Computed values

Task: estimate the ωB97M-V//r2SCAN+rVV10 result for the reaction O-H* + Hf(MeCp)2Me(OMe) → O-Hf(MeCp)2Me* + MeOH (Hf(MeCp)2Me(OMe) = methoxo(methyl)bis(methylcyclopentadienyl)hafnium) at a full inhibitor layer of ethanol (bound by EtOH + OH* → C2H5O* + H2O; 5.9 per nm²) on amorphous HfO2 with 6.7 OH per nm² (1.19 nm² cell) (remark: not checked against measurements; a surface atom is drawn up, over an unknown barrier; one patch of a glass that a learned potential made).
Answer: reaction energy (from the separated reactants to the adsorbed products) 1.22 eV

Task: estimate the optB88-vdW//r2SCAN+rVV10 result for bis(ethylcyclopentadienyl)ruthenium adsorbed on a full inhibitor layer of p-toluidine (bound by toluidine → C7H8N* + ½ H2; 4.0 per nm²) on Cu (111), bare (1.48 nm² cell) (remark: not checked against measurements).
Answer: molecular adsorption energy (negative if bound) -0.82 eV

Q: What does transition-state theory on rev-vdW-DF2//r2SCAN+rVV10 give for the reaction Ru(EtCp)* + H2 → RuH(EtCp)* + H* (with that H on an atom that held the fragment) on TiN(111), with a full layer of O in the places of the next N, and H on one O in three, carrying the product of O-H* + Ru(EtCp)2 → O-Ru(EtCp)* + EtCpH (0.93 nm² cell, gas at 10 Pa) (remark: not checked against measurements; the precursor's own reaction is doubtful; the product can fall back, so it assumes a further step that takes 1 s; the reference surface relaxed to a lower form)?
A: The log10 of the net rate per site in s⁻¹, ignoring competing reactions (150 °C) is -15.6, the log10 of the net rate per site in s⁻¹, ignoring competing reactions (250 °C) is -14.7, the log10 of the net rate per site in s⁻¹, ignoring competing reactions (350 °C) is -14.1 and the log10 of the net rate per site in s⁻¹, ignoring competing reactions (450 °C) is -13.6.

Q: What does HSE06-D3(BJ)//r2SCAN+rVV10 give for the reaction Ru(tmm)(CO)3 → Ru(tmm)(CO)2* + CO (Ru(tmm)(CO)3 = tricarbonyl(trimethylenemethane)ruthenium) on α-cristobalite SiO2(101) with 4.9 OCH3 per nm² (1.63 nm² cell) (remark: not checked against measurements)?
A: The reaction energy (from the separated reactants to the adsorbed products) is 1.01 eV, the reaction energy (from the separated reactants to the separated products) is 1.13 eV and the desorption energy of the gaseous product is 0.12 eV.

Task: estimate the rev-vdW-DF2//r2SCAN+rVV10 result for the reaction [C4H9S]* + HfCl4 → Cl* + [C4H9S]HfCl3 at a full inhibitor layer of butanethiol (bound by BuSH → C4H9S* + ½ H2; 5.3 per nm²) on tungsten (110) surface with an ordered (2×1) oxygen adlayer in three-fold hollows at half-monolayer coverage (1.70 nm² cell) (remark: not checked against measurements; from a constrained structure, not a true saddle).
Answer: transition-state energy (relative to the separated reactants) 4.01 eV and activation barrier (from the adsorbed state) 4.34 eV

Task: estimate the transition-state theory on optB88-vdW//r2SCAN+rVV10 result for the reaction Si(OH)(OtBu)3 → C12H27O4Si* + H* (by O-H scission; Si(OH)(OtBu)3 = tris(tert-butoxy)(hydroxy)silane) at a full inhibitor layer of (dimethylamino)trimethylsilane (bound by SiMe3(NMe2) → SiC5H14N* + ½ H2; 1.9 per nm²), less one molecule per cell, on Ru (0001), bare (1.57 nm² cell, gas at 10 Pa) (remark: not checked against measurements; an unconfirmed saddle; with estimated vibrations).
Answer: log10 of the rate constant of the reaction from the adsorbed state in s⁻¹ (250 °C) 11.2, log10 of the reverse rate constant in s⁻¹ (250 °C) 8.8 and log10 of the reaction probability per collision (250 °C) 0.0